First-principles data

Crystal & Space group & Method & Result \\
\hline
tetragonal Be4 Se1 Te3 & P$\bar{4}$m2 & HSE06 & calculated minimum direct energy gap 2.60 eV; density 4.93 g/cm^3; ΔE vs. competing phases 28 meV/atom \\
InGa2Te3 & C2/m & r²SCAN+rVV10 & density 5.51 g/cm^3; ΔE vs. competing phases 125 meV/atom; crystal binding energy relative to isolated atoms 3.00 eV atom⁻¹ \\
(201)-oriented monoclinic Rh1 Sc5 surface & C2/m & r2SCAN & surface formation energy 1.3 J/m^2 \\
tetragonal Hf1 Mn3 Pd12 & P4/mmm & r2SCAN & formation energy per atom -0.5 eV atom⁻¹ \\